{"formula": "CH3N(C)CHCH2* on Al/Co-terminated CoAl(110)", "xc": "rev-vdW-DF2", "closest C(ads)–Co(surf) contact [Å]": 1.85, "closest C(ads)–Al(surf) contact [Å]": 2.43, "maximum C-N bond length within the adsorbate [Å]": 1.47, "carbon–carbon bond length in the adsorbate [Å]": 1.34}
{"formula": "CH3CH(C)OH adsorbate on Co(0001)", "xc": "rev-vdW-DF2", "closest C(ads)–Co(surf) contact [Å]": 1.87, "longest C–C bond in the adsorbed species [Å]": 1.52, "maximum C-H bond length within the adsorbate [Å]": 1.11, "C–O bond distance in the adsorbate [Å]": 1.43, "O–H bond distance in the adsorbate [Å]": 0.98}